First-principles data

According to HSE06, Ge_Ga + H near the interface of amorphous HfO2 on amorphous InGaZnO4 (2.9 angstroms inside the InGaZnO4 (amorphous) from interface 1) (remark: one site in one model; this method missed its lab check) has an A_iso(115In) of the atom with the highest spin population, q = +1 of 4752.3 MHz.

At the HSE06 level, As on Al's site near the interface of Al2O3 on cation-terminated In0.5Ga0.5As(001) (1.5 Å into the amorphous Al2O3 from interface 1, the upper cation-terminated (001) face of In0.5Ga0.5As against Al2O3, at a site bonded to 4 O) (remark: one site in one model; this method missed its lab check) shows an A_iso(115In) of the atom with the highest spin population, q = -1 of 6894.2 MHz.